DFT results

With ωB97M-V//ωB97X-D3(BJ), we obtain for the gas-phase dissociative ionization e⁻ + AcOnBu → CH3CH2CH2CHOC(O)CH3⁺ + H + 2 e⁻ (parent molecule: butyl acetate) a 0 K thermochemical limit for the reaction of 10.55 eV.